{"compound": "SnTe", "system": "sheet", "method": "r²SCAN", "effective mass of electrons [m₀]": 0.09}